First-principles data

When gaseous CH2CN⁻ (singlet, anion of: cyanomethyl radical) is calculated with ωB97X-D3(BJ), the bond length r(C-H) is 1.086 angstrom, the internuclear separation R(C–C) is 1.391 angstrom and the bond length r(C-N) is 1.175 angstrom.
We ran r2SCAN+rVV10//rev-vdW-DF2 on adsorbed NH₃ on Mo(110) (cyclopentadienyl precoverage 1.7 nm⁻²) (slab area 1.75 × 10⁻¹⁴ cm² per cell) (remark: the same calculation in rev-vdW-DF2 missed its lab check on clean surfaces; the clean surface's cell may differ in width) and found that its ΔE_ads relative to the clean surface (positive = weaker adsorption) is 0.22 eV.
We ran r2SCAN+rVV10 on the perovskite phase of SrSnO₃ ((110)-oriented film under -2% biaxial strain, Pnma phase) (remark: not checked against measurements) and found that its average Sr–ligand bond length is 2.628 angstrom, its minimum Sr bond distance d_min is 2.465 angstrom, its Sr effective coordination number is 8.1, its maximum displacement of strontium atoms from their ideal sites is 0.21 angstrom, its average Sn–ligand bond length is 2.043 angstrom and its minimum Sn bond distance d_min is 2.021 angstrom.
We ran CCSD(T)//ωB97X-D3(BJ) on the electron-induced dipolar dissociation of gaseous ReF₄ into F⁻ and ReF₃⁺ (remark: not checked against measurements) and found that its thermochemical reaction threshold ΔE(0 K) is 10.22 eV.